Simulation summary

Calculations on CoCu₂SiO₅ (space group C2/m) with MS-PBEl (remark: doubtful: it includes the strain energy of another functional's geometry) yield a formation energy per atom of -1.2 eV/atom. Calculations on neutral Cuᵢ in Zn₃Cd₄Te₇ (space group Imm2) (28-atom cell, from the pure elements) with rMS-RPBEl (remark: doubtful: it includes the strain energy of another functional's geometry) yield a defect formation energy of 1.9 eV. With optPBE-vdW, we obtain for CuFeZn₂Na₄F₁₂ (space group Cm) a N(E) within ~0.4 eV of EF of 0.338 states/eV per atom, a spin polarisation of the electronic states near the Fermi level of -29.59 % and a maximum local spin moment of 3.861 Bohr magnetons. Calculations on AlIn3Ga2Te6 (space group Cm) with SCAN (remark: doubtful: it includes the strain energy of another functional's geometry) yield a formation energy per atom of -0.3 eV/atom. Calculations on Si substituting for Sb in stibioclaudetite (SbAsO3) (space group P21/c) (1 in 8) with r2SCAN+rVV10 (remark: doubtful: it includes the strain energy of another functional's geometry) yield a ΔE_sub of -0.9 eV. With PBEsol, we obtain for Mg3HgTe2Se2 (space group Cmm2) (remark: doubtful) an average electronic part of the relative permittivity of 6.911 and a long-wavelength index of refraction (isotropic average) of 2.629. Calculations on GeSi2C2Sn (space group P63mc) with PBEsol yield a N(E) within ~0.4 eV of EF of 0.163 states/eV per atom. Calculations on Ti substituting for Ta in Ta3Ir (space group Pm-3n) (1 in 24) with r²SCAN yield a N(E) within ~0.4 eV of EF of 0.474 states/eV per atom.